r²SCAN predicts that La4NiGa3 (Pmm2) has a nearest-neighbour bond length d(Ni–Ga) of 2.47 Å, a shortest Ga–Ga distance of 2.62 Å, a nearest-neighbour bond length d(La–Ni) of 2.86 Å and a nearest-neighbour bond length d(La–Ga) of 3.05 Å. r²SCAN gives FeCoPt2 (Pmm2) a nearest-neighbour bond length d(Fe–Pt) of 2.61 Å and a nearest-neighbour bond length d(Co–Pt) of 2.64 Å. r²SCAN predicts that Ni3Pd (Pmm2) has a shortest Ni–Ni distance of 2.50 Å and a nearest-neighbour bond length d(Ni–Pd) of 2.54 Å. r2SCAN+rVV10 predicts that LiKCsCl3 (Cmcm) has a nearest-neighbour bond length d(Li–Cl) of 2.32 Å, a nearest-neighbour bond length d(K–Cl) of 3.00 Å and a nearest-neighbour bond length d(Cs–Cl) of 3.47 Å. r²SCAN gives Al2CoSi2 (C2/m) a nearest-neighbour bond length d(Co–Si) of 2.27 Å and a nearest-neighbour bond length d(Co–Al) of 2.42 Å. r²SCAN predicts that Li4PbSnO6 (C2) has a nearest-neighbour bond length d(Sn–O) of 2.07 Å, a nearest-neighbour bond length d(Li–O) of 2.12 Å and a nearest-neighbour bond length d(Pb–O) of 2.17 Å. r²SCAN gives Pd6Mg5Ca (P2/m) a nearest-neighbour bond length d(Mg–Pd) of 2.71 Å and a nearest-neighbour bond length d(Ca–Pd) of 2.85 Å. r²SCAN predicts that U2CaSrO8 (R-3m) has a nearest-neighbour bond length d(U–O) of 1.96 Å, a nearest-neighbour bond length d(Ca–O) of 2.41 Å and a nearest-neighbour bond length d(Sr–O) of 2.52 Å. r2SCAN+rVV10 predicts that PSeBr (P21/c) has a nearest-neighbour bond length d(P–Se) of 2.28 Å and a nearest-neighbour bond length d(P–Br) of 2.30 Å. r2SCAN+U predicts that W2NbCrLi4O12 (P1) has a nearest-neighbour bond length d(W–O) of 1.81 Å, a nearest-neighbour bond length d(Nb–O) of 1.85 Å, a nearest-neighbour bond length d(Li–O) of 1.94 Å and a nearest-neighbour bond length d(Cr–O) of 1.97 Å. r2SCAN+rVV10 predicts that Sn4SbTe5 (I4/m) has a nearest-neighbour bond length d(Sb–Te) of 3.12 Å and a nearest-neighbour bond length d(Sn–Te) of 3.15 Å. r²SCAN gives Al2AuMo (P4/mmm) a nearest-neighbour bond length d(Au–Al) of 2.72 Å and a nearest-neighbour bond length d(Mo–Al) of 2.72 Å. r²SCAN predicts that AuPdNb (Pnma) has a nearest-neighbour bond length d(Nb–Pd) of 2.81 Å and a nearest-neighbour bond length d(Pd–Au) of 2.81 Å. r2SCAN+rVV10 gives SrBaNBr (R3m) a nearest-neighbour bond length d(Sr–N) of 2.66 Å, a nearest-neighbour bond length d(Ba–N) of 2.72 Å and a nearest-neighbour bond length d(Sr–Br) of 3.20 Å. r²SCAN gives Ca2Nb2O7 (P-1) a nearest-neighbour bond length d(Nb–O) of 1.82 Å and a nearest-neighbour bond length d(Ca–O) of 2.32 Å. r²SCAN predicts that Zr2ScAs (Cmcm) has a nearest-neighbour bond length d(Zr–As) of 2.75 Å and a nearest-neighbour bond length d(Sc–As) of 2.83 Å. r²SCAN predicts that Nb2TaTi2B6 (Cmmm) has a shortest B–B distance of 1.81 Å, a nearest-neighbour bond length d(Ti–B) of 2.33 Å, a nearest-neighbour bond length d(Nb–B) of 2.39 Å and a nearest-neighbour bond length d(Ta–B) of 2.43 Å. r2SCAN+rVV10 predicts that Ba8PdPt3 (R-3m) has a nearest-neighbour bond length d(Ba–Pt) of 3.11 Å and a nearest-neighbour bond length d(Ba–Pd) of 3.15 Å. r²SCAN gives AgSr2F6 (P-1) a nearest-neighbour bond length d(Ag–F) of 2.12 Å and a nearest-neighbour bond length d(Sr–F) of 2.39 Å. r2SCAN+rVV10 gives HgPrRbSe3 (Cmcm) a nearest-neighbour bond length d(Hg–Se) of 2.61 Å, a nearest-neighbour bond length d(Pr–Se) of 3.01 Å and a nearest-neighbour bond length d(Rb–Se) of 3.43 Å. r2SCAN+rVV10 gives Pa2Rb3S5Cl2 (I4/mmm) a nearest-neighbour bond length d(Pa–S) of 2.62 Å, a nearest-neighbour bond length d(Pa–Cl) of 2.75 Å, a nearest-neighbour bond length d(Rb–Cl) of 3.26 Å and a nearest-neighbour bond length d(Rb–S) of 3.43 Å. r²SCAN gives changoite (Na2Zn(SO4)2·4H2O) a nearest-neighbour bond length d(H–O) of 0.98 Å, a nearest-neighbour bond length d(S–O) of 1.47 Å, a nearest-neighbour bond length d(Zn–O) of 2.06 Å and a nearest-neighbour bond length d(Na–O) of 2.35 Å. r2SCAN+rVV10 gives Ca2MgSnCl8 (P2/m) a nearest-neighbour bond length d(Mg–Cl) of 2.51 Å, a nearest-neighbour bond length d(Ca–Cl) of 2.72 Å and a nearest-neighbour bond length d(Sn–Cl) of 2.79 Å. r²SCAN gives Y3MgN (Pm-3m) a nearest-neighbour bond length d(Y–N) of 2.44 Å and a nearest-neighbour bond length d(Y–Mg) of 3.45 Å.